compound; space group; case; experimental value; method; remark; result
Sc3SiTe2(010) surface; C2/m, No. 12; 6.0 Å film; -; SG4; doubtful: it includes the strain energy of another functional's geometry; surface energy γ 1.51 J/m²
Mg3Pd4In2; P-3m1; -; -; r²SCAN; -; "unit-cell edge length a 4.527 angstrom; lattice parameter c 8.616 angstrom"
Ti2RuRh; Fm-3m, No. 225; neutral hydrogen interstitial defect (H_i), 32-atom cell, from the pure elements; -; PBEsol; -; defect formation energy 0.11 eV
wurtz-stannite Ag2CdGeS4; -; -; Ag2CdGeS4 (orthorhombic, Pna2_1, Pna21): band gap 2.32 eV; DD-RSH-CAM; -; "calculated largest gap near E_F 2.241 eV; calculated HOMO-LUMO gap 2.241 eV"
Hf3TaSiGe; Aem2, No. 39; -; -; r²SCAN; -; bulk modulus 162 GPa
Ca2PdCuAl4(010) surface; Amm2, No. 38; 4.2 Å film; -; r²SCAN+SOC; doubtful: it includes the strain energy of another functional's geometry; surface energy γ 1.22 J/m²
TiNb5Ni6; Immm; -; -; PBEsol; -; D(E) averaged from about 0.4 eV below to about 0.4 eV above E_F 0.996 states/eV per atom
BaCo2N2; I4/mcm; (101) surface, 7.5 Å film; -; r²SCAN; -; work function φ 3.34 eV
CsRb2Ag3Bi2; R-3m, No. 166; neutral rubidium vacancy (V_Rb), 32-atom cell, from the pure elements; -; HSE06; doubtful: it includes the strain energy of another functional's geometry; defect formation energy 2.08 eV
HfTi2Al2(100) surface; P4/mbm, No. 127; 7.4 Å film; -; r²SCAN+SOC; -; work function φ 3.93 eV
CdHg2SeTe2(100) surface; Cmc21, No. 36; 20.2 Å film; -; HSE06; doubtful: it includes the strain energy of another functional's geometry; surface energy γ 0.11 J/m²
NiCo2Ge2; P-6m2; -; -; MACE-MPA-0 (machine-learned potential); not the ground state; bulk modulus 174 GPa